When Ca$_{2}$NiCu$_{3}$ (P6$_{3}$/mmc, no. 194) is calculated with r2SCAN, the V$_{zz}$(Ca) is -0.24 ×10²¹ V/m², the EFG asymmetry (Ca) is 0.00, the unsigned quadrupole coupling constant (QCC) of Ca is 0.237 MHz, the position of the highest-frequency peak in the calcium NQR spectrum is 0.051 MHz, the V$_{zz}$(Ni) is -3.02 ×10²¹ V/m² and the EFG asymmetry (Ni) is 0.00.
We ran r2SCAN on Hf$_{5}$Ni$_{2}$Ir (I4/mcm, no. 140) and found that its V$_{zz}$(Ni) is 5.58 ×10²¹ V/m², its EFG asymmetry (Ni) is 0.85, its unsigned quadrupole coupling constant (QCC) of Ni is 21.9 MHz and its position of the highest-frequency peak in the nickel NQR spectrum is 12.2 MHz.
When KNa(BH$_{4}$)$_{2}$ (R$\bar{3}$m, no. 166) is calculated with r2SCAN, the V$_{zz}$(K) is 0.22 ×10²¹ V/m², the EFG asymmetry (K) is 0.00, the unsigned quadrupole coupling constant (QCC) of K is 0.321 MHz, the position of the highest-frequency peak in the potassium NQR spectrum is 0.160 MHz, the V$_{zz}$(Na) is -0.035 ×10²¹ V/m² and the EFG asymmetry (Na) is 0.00.
When Au$_{4}$In$_{2}$SnBi (Fmmm, no. 69) is calculated with r2SCAN, the V$_{zz}$(In) is -2.95 ×10²¹ V/m², the EFG asymmetry (In) is 0.45, the unsigned quadrupole coupling constant (QCC) of In is 55.0 MHz, the position of the highest-frequency peak in the indium NQR spectrum is 9.01 MHz, the V$_{zz}$(Sn) is -7.63 ×10²¹ V/m² and the EFG asymmetry (Sn) is 0.73.
We ran r2SCAN on HfAgGe (I4/mmm) and found that its V$_{zz}$(Ge) is 7.51 ×10²¹ V/m², its EFG asymmetry (Ge) is 0.00, its unsigned quadrupole coupling constant (QCC) of Ge is 35.6 MHz and its position of the highest-frequency peak in the germanium NQR spectrum is 5.93 MHz.
When Cs2AgNbSe4 (Fddd) is calculated with r2SCAN+rVV10, the V$_{zz}$(Nb) is -1.15 ×10²¹ V/m², the EFG asymmetry (Nb) is 0.02, the unsigned quadrupole coupling constant (QCC) of Nb is 8.89 MHz, the position of the highest-frequency peak in the niobium NQR spectrum is 1.48 MHz, the V$_{zz}$(Se) is 9.45 ×10²¹ V/m² and the EFG asymmetry (Se) is 0.50.
When Pa2MgSb2N2 (C2/m) is calculated with r2SCAN, the V$_{zz}$(Mg) is -2.57 ×10²¹ V/m², the EFG asymmetry (Mg) is 0.01, the unsigned quadrupole coupling constant (QCC) of Mg is 12.3 MHz, the position of the highest-frequency peak in the magnesium NQR spectrum is 3.70 MHz, the V$_{zz}$(Sb) is -1.22 ×10²¹ V/m² and the EFG asymmetry (Sb) is 0.74.
We ran r2SCAN+rVV10 on Y$_{4}$SbPSe$_{2}$ (P2/m, no. 10) and found that its V$_{zz}$(Sb) is 1.32 ×10²¹ V/m², its EFG asymmetry (Sb) is 0.03, its unsigned quadrupole coupling constant (QCC) of Sb is 17.3 MHz, its position of the highest-frequency peak in the antimony NQR spectrum is 5.20 MHz, its V$_{zz}$(P) is 0.64 ×10²¹ V/m² and its EFG asymmetry (P) is 0.60.
We ran r2SCAN on Ag$_{2}$SbBS$_{4}$ (Pmn2$_{1}$, no. 31) and found that its V$_{zz}$(Ag) is 4.91 ×10²¹ V/m², its EFG asymmetry (Ag) is 0.70, its V$_{zz}$(Sb) is -19.0 ×10²¹ V/m², its EFG asymmetry (Sb) is 0.03, its unsigned quadrupole coupling constant (QCC) of Sb is 249 MHz and its position of the highest-frequency peak in the antimony NQR spectrum is 74.8 MHz.
We ran r2SCAN+rVV10 on 2H-niobium disulfide and found that its V$_{zz}$(Nb) is -7.93 ×10²¹ V/m², its EFG asymmetry (Nb) is 0.10, its unsigned quadrupole coupling constant (QCC) of Nb is 61.4 MHz, its position of the highest-frequency peak in the niobium NQR spectrum is 10.2 MHz, its V$_{zz}$(S) is -3.59 ×10²¹ V/m² and its EFG asymmetry (S) is 0.01.
When CaMg$_{14}$VO$_{16}$ (Pmmm, no. 47) is calculated with r2SCAN+U, the V$_{zz}$(Ca) is -3.69 ×10²¹ V/m², the EFG asymmetry (Ca) is 0.39, the unsigned quadrupole coupling constant (QCC) of Ca is 3.64 MHz, the position of the highest-frequency peak in the calcium NQR spectrum is 0.768 MHz, the V$_{zz}$(V) is -4.04 ×10²¹ V/m² and the EFG asymmetry (V) is 0.32.
When Ti$_{5}$Mn$_{4}$Pd (P4/mmm, no. 123) is calculated with r2SCAN, the V$_{zz}$(Pd) is -6.95 ×10²¹ V/m², the EFG asymmetry (Pd) is 0.00, the unsigned quadrupole coupling constant (QCC) of Pd is 111 MHz and the position of the highest-frequency peak in the palladium NQR spectrum is 33.3 MHz.
When Fe$_{4}$NiPt (Pmmm, no. 47) is calculated with r2SCAN, the V$_{zz}$(Ni) is 5.72 ×10²¹ V/m², the EFG asymmetry (Ni) is 0.83, the unsigned quadrupole coupling constant (QCC) of Ni is 22.4 MHz and the position of the highest-frequency peak in the nickel NQR spectrum is 12.4 MHz.
We ran r2SCAN+U on Co$_{2}$Si(P$_{2}$O$_{7}$)$_{2}$ (C2/c, no. 15) and found that its V$_{zz}$(Co) is 9.26 ×10²¹ V/m², its EFG asymmetry (Co) is 0.41, its unsigned quadrupole coupling constant (QCC) of Co is 94.1 MHz, its position of the highest-frequency peak in the cobalt NQR spectrum is 19.8 MHz, its V$_{zz}$(Si) is -1.30 ×10²¹ V/m² and its EFG asymmetry (Si) is 0.43.
We ran r2SCAN on Pd$_{8}$Cu$_{2}$Sb (C2/m, no. 12) and found that its V$_{zz}$(Cu) is -0.78 ×10²¹ V/m², its EFG asymmetry (Cu) is 0.15, its unsigned quadrupole coupling constant (QCC) of Cu is 4.17 MHz, its position of the highest-frequency peak in the copper NQR spectrum is 2.09 MHz, its V$_{zz}$(Sb) is -6.50 ×10²¹ V/m² and its EFG asymmetry (Sb) is 0.79.
When Eu$_{5}$O$_{4}$(SeO$_{3}$)$_{2}$I$_{3}$ (C2/m, no. 12) is calculated with r2SCAN, the V$_{zz}$(Se) is -35.5 ×10²¹ V/m² and the EFG asymmetry (Se) is 0.12.